Calculated properties

Bi3In2Se7I (Pnma), (001) surface / r2SCAN+rVV10 / γ_surf 0.24 J m-2
Si3As4 (P-43m), (211) surface / r²SCAN (remark: may be polar) / γ_surf 0.85 J m-2
(110) orthorhombic F1 Nb2 O6 Sb1 surface (Imma, No. 74) / r²SCAN / γ_surf 0.21 J m-2
PF5 (P63/mmc), (0001) surface / r2SCAN+rVV10 / γ_surf 0.15 J m-2
ZnAl2O4 spinel (Fd-3m), (311) surface / r²SCAN (remark: may be polar) / γ_surf 1.96 J m-2
C14 TiZn2 (P63/mmc), (10-10) surface / PBEsol / γ_surf 1.81 J m-2
(101) tetragonal Al5 Sc1 Ti2 surface (I4/mmm, No. 139) / r²SCAN / γ_surf 1.71 J m-2
SrAlSiH (P3m1), (11-20) surface / r²SCAN / γ_surf 1.00 J m-2
(301) orthorhombic Bi1 In1 Te1 surface (Pnma, No. 62) / r2SCAN+rVV10 (remark: perhaps lowered by a distortion) / γ_surf 0.49 J m-2
(010) orthorhombic C4 N4 S3 surface (Pbcn, No. 60) / r2SCAN+rVV10 / γ_surf 0.19 J m-2
(11-22) hexagonal B1 I3 surface (P63/m, No. 176) / r2SCAN+rVV10 / γ_surf 0.13 J m-2
(110) orthorhombic Nb6 Sn5 surface (Immm, No. 71) / r²SCAN / γ_surf 1.54 J m-2